Calculations on rhombohedral Al2Ga2InAs5 in R3m with PET-MAD-S 1.6 (machine-learned potential) yield an incompressibility of 63 GPa.